Compound	Space group	Theory	Result
Al2 Mn1	Pnma	r²SCAN	3d orbital population per Mn atom (occupied states) 5.9; E_F-referenced center of mass of the occupied Mn 3d partial DOS -2.64 eV; 3p orbital population per Al atom (occupied states) 2.3; E_F-referenced center of mass of the occupied Al 3p partial DOS -4.23 eV
Ca1 O6 Sc2 V1	P1	r²SCAN+U	3d orbital population per Sc atom (occupied states) 1.2; VBM-referenced center of mass of the occupied Sc 3d partial DOS -3.76 eV; 3d orbital population per V atom (occupied states) 2.9; VBM-referenced center of mass of the occupied V 3d partial DOS -3.45 eV; 2p orbital population per O atom (occupied states) 5.0; VBM-referenced center of mass of the occupied O 2p partial DOS -3.27 eV
K3 Se6 Th2 Tl1	C2/m	r²SCAN+rVV10	3p orbital population per K atom (occupied states) 6.0; VBM-referenced center of mass of the occupied K 3p partial DOS -13.78 eV; 6s orbital population per Tl atom (occupied states) 1.9; VBM-referenced center of mass of the occupied Tl 6s partial DOS -4.02 eV; 6p orbital population per Tl atom (occupied states) 1.0; 6d orbital population per Th atom (occupied states) 2.3
B4 Mn2 Sc1	Immm	r²SCAN	3d orbital population per Sc atom (occupied states) 2.0; E_F-referenced center of mass of the occupied Sc 3d partial DOS -3.40 eV; 3d orbital population per Mn atom (occupied states) 5.7; E_F-referenced center of mass of the occupied Mn 3d partial DOS -2.53 eV; 2p orbital population per B atom (occupied states) 2.6; E_F-referenced center of mass of the occupied B 2p partial DOS -4.36 eV
Br6 K1 Pu1 U1	P-31c	r²SCAN+U	5f orbital population per Pu atom (occupied states) 6.0; VBM-referenced center of mass of the occupied Pu 5f partial DOS -0.35 eV; 4p orbital population per Br atom (occupied states) 5.4; VBM-referenced center of mass of the occupied Br 4p partial DOS -4.85 eV
KCu2VSe4	Ama2	r²SCAN	3p orbital population per K atom (occupied states) 6.0; VBM-referenced center of mass of the occupied K 3p partial DOS -14.28 eV; 3d orbital population per Cu atom (occupied states) 9.7; VBM-referenced center of mass of the occupied Cu 3d partial DOS -2.48 eV; 3d orbital population per V atom (occupied states) 3.9; VBM-referenced center of mass of the occupied V 3d partial DOS -2.57 eV
Cs1 N2 Pa1	R-3m	r²SCAN	5p orbital population per Cs atom (occupied states) 5.9; VBM-referenced center of mass of the occupied Cs 5p partial DOS -9.41 eV; 6d orbital population per Pa atom (occupied states) 2.0; VBM-referenced center of mass of the occupied Pa 6d partial DOS -2.22 eV; 5f orbital population per Pa atom (occupied states) 1.6; VBM-referenced center of mass of the occupied Pa 5f partial DOS -0.99 eV
RbAg3ZrS4	P-43m	r²SCAN+rVV10	4p orbital population per Rb atom (occupied states) 6.0; VBM-referenced center of mass of the occupied Rb 4p partial DOS -10.21 eV; 4d orbital population per Ag atom (occupied states) 9.8; VBM-referenced center of mass of the occupied Ag 4d partial DOS -3.17 eV; 4d orbital population per Zr atom (occupied states) 2.9; 3p orbital population per S atom (occupied states) 4.8
LiTaO3 (lithium metatantalate)	Pnma	r²SCAN	5d orbital population per Ta atom (occupied states) 2.3; VBM-referenced center of mass of the occupied Ta 5d partial DOS -4.03 eV; 2p orbital population per O atom (occupied states) 5.0; VBM-referenced center of mass of the occupied O 2p partial DOS -2.58 eV
Cu2 Ge3 Sr3	Cmcm	r²SCAN	3d orbital population per Cu atom (occupied states) 9.8; E_F-referenced center of mass of the occupied Cu 3d partial DOS -2.92 eV; 4s orbital population per Ge atom (occupied states) 1.6; E_F-referenced center of mass of the occupied Ge 4s partial DOS -8.12 eV; 4p orbital population per Ge atom (occupied states) 3.7; E_F-referenced center of mass of the occupied Ge 4p partial DOS -1.87 eV
TaCo3In2	P4/mmm	r²SCAN	5p orbital population per In atom (occupied states) 2.4; E_F-referenced center of mass of the occupied In 5p partial DOS -3.98 eV
La2Ir4PdGe3	P-4m2	r²SCAN	5d orbital population per La atom (occupied states) 2.1; E_F-referenced center of mass of the occupied La 5d partial DOS -2.94 eV; 4f orbital population per La atom (occupied states) 0.2; E_F-referenced center of mass of the occupied La 4f partial DOS -2.03 eV; 5d orbital population per Ir atom (occupied states) 8.1; E_F-referenced center of mass of the occupied Ir 5d partial DOS -2.87 eV
La8Co3	R-3	r²SCAN	5d orbital population per La atom (occupied states) 2.3; E_F-referenced center of mass of the occupied La 5d partial DOS -1.44 eV; 4f orbital population per La atom (occupied states) 0.2; E_F-referenced center of mass of the occupied La 4f partial DOS -1.26 eV; 3d orbital population per Co atom (occupied states) 7.9; E_F-referenced center of mass of the occupied Co 3d partial DOS -1.69 eV
ordered CuTe0.25S0.75	Pmn21	r²SCAN	3d orbital population per Cu atom (occupied states) 9.6; E_F-referenced center of mass of the occupied Cu 3d partial DOS -2.71 eV; 5s orbital population per Te atom (occupied states) 1.8; E_F-referenced center of mass of the occupied Te 5s partial DOS -11.37 eV; 5p orbital population per Te atom (occupied states) 4.4; E_F-referenced center of mass of the occupied Te 5p partial DOS -2.77 eV
Al4 Ca1 S7	Pmn21	r²SCAN	3p orbital population per Al atom (occupied states) 1.6; 3p orbital population per S atom (occupied states) 4.8; VBM-referenced center of mass of the occupied S 3p partial DOS -1.79 eV
Ga4 Sc2 Zn3	Cmce	r²SCAN	3d orbital population per Sc atom (occupied states) 2.0; E_F-referenced center of mass of the occupied Sc 3d partial DOS -1.68 eV; 3d orbital population per Zn atom (occupied states) 9.9; E_F-referenced center of mass of the occupied Zn 3d partial DOS -7.91 eV; 4s orbital population per Ga atom (occupied states) 1.3; E_F-referenced center of mass of the occupied Ga 4s partial DOS -6.73 eV
MgScNpO6	P-31c	r²SCAN	2p orbital population per O atom (occupied states) 4.7; VBM-referenced center of mass of the occupied O 2p partial DOS -2.21 eV
Cs3Y2USe6	C2/m	r²SCAN+rVV10	5p orbital population per Cs atom (occupied states) 6.0; VBM-referenced center of mass of the occupied Cs 5p partial DOS -10.15 eV; 4d orbital population per Y atom (occupied states) 1.7; 6d orbital population per U atom (occupied states) 1.9; 5f orbital population per U atom (occupied states) 3.2; VBM-referenced center of mass of the occupied U 5f partial DOS -0.15 eV
Ni2 Y2 Zn1	C2/c	r²SCAN	4d orbital population per Y atom (occupied states) 2.3; E_F-referenced center of mass of the occupied Y 4d partial DOS -2.13 eV; 3d orbital population per Ni atom (occupied states) 8.9; E_F-referenced center of mass of the occupied Ni 3d partial DOS -1.96 eV; 3d orbital population per Zn atom (occupied states) 9.9; E_F-referenced center of mass of the occupied Zn 3d partial DOS -7.18 eV
Bi2 La4 Sn1 Te1	I-4m2	r²SCAN+rVV10	5s orbital population per Te atom (occupied states) 1.6; E_F-referenced center of mass of the occupied Te 5s partial DOS -11.65 eV; 5p orbital population per Te atom (occupied states) 4.4; E_F-referenced center of mass of the occupied Te 5p partial DOS -3.40 eV
Tl2Zn(H2P2O7)2·2H2O	P-1	r²SCAN	1s orbital population per H atom (occupied states) 0.4; VBM-referenced center of mass of the occupied H 1s partial DOS -7.04 eV; 3p orbital population per P atom (occupied states) 1.1; VBM-referenced center of mass of the occupied P 3p partial DOS -5.37 eV; 2p orbital population per O atom (occupied states) 5.0; VBM-referenced center of mass of the occupied O 2p partial DOS -3.05 eV
Al3 Au1 Ir2 Zr3	P-62m	r²SCAN	4d orbital population per Zr atom (occupied states) 3.0; E_F-referenced center of mass of the occupied Zr 4d partial DOS -2.77 eV; 5d orbital population per Ir atom (occupied states) 8.0; E_F-referenced center of mass of the occupied Ir 5d partial DOS -3.22 eV; 5d orbital population per Au atom (occupied states) 9.5; E_F-referenced center of mass of the occupied Au 5d partial DOS -6.31 eV
Ga1 Sm3	Pm-3m	r²SCAN	5d orbital population per Sm atom (occupied states) 2.2; E_F-referenced center of mass of the occupied Sm 5d partial DOS -1.18 eV; 4s orbital population per Ga atom (occupied states) 1.2; E_F-referenced center of mass of the occupied Ga 4s partial DOS -5.90 eV; 4p orbital population per Ga atom (occupied states) 2.4; E_F-referenced center of mass of the occupied Ga 4p partial DOS -1.45 eV
As1 Sb1 Sn4 Te2	P2/m	r²SCAN+rVV10	5s orbital population per Sn atom (occupied states) 1.7; E_F-referenced center of mass of the occupied Sn 5s partial DOS -6.54 eV; 5p orbital population per Sn atom (occupied states) 2.1; 5s orbital population per Sb atom (occupied states) 1.6; E_F-referenced center of mass of the occupied Sb 5s partial DOS -9.35 eV; 5p orbital population per Sb atom (occupied states) 3.4